DFT results

α-cristobalite SiO2(101) at a hydroxyl coverage of 4.9 nm⁻² (one OH per silanol Si), reaction O-Y(C5H5)2* + H2O → O-Y(C5H5)(OH)* + CpH (co-reactant's ligand exchange; following O-H* + YCp3 → O-Y(C5H5)2* + CpH; the grafted Y is bonded to one O and one OH of the surface), slab area 1.63 nm² per cell
functional: RPBE//r²SCAN+rVV10
remark: r2SCAN+rVV10 missed its lab check on barriers
forward barrier from the adsorbed state: 0.97 eV
ETS relative to the separated reactants: 0.22 eV
activation barrier for the reverse reaction, starting from the adsorbed products: 0.30 eV

OH/H-terminated Ge(100)-(2×1) (one of each per dimer, all OH on one side of the row), etch step (*Ge)2(*GeH)Ge(OH) + HF(g) + H2O(g) → (*Ge)2GeF(OH) + *GeH2 + H2O(g) (HF breaking the Ge-Ge dimer bond, with H2O as the proton's relay), reactive Ge, pre-reaction bond lengths O 1.80, Ge 2.44, Ge 2.45, Ge 2.51 Å, 2.51 Å bond broken, 1.28 nm² supercell
functional: RPBE//r²SCAN+rVV10
remark: r2SCAN+rVV10 missed its lab check on barriers; a higher saddle may lie on the way
forward barrier from the adsorbed state: 1.97 eV
barrier height relative to the separated reactants: 1.20 eV
Ea,rev (from adsorbed products): 1.50 eV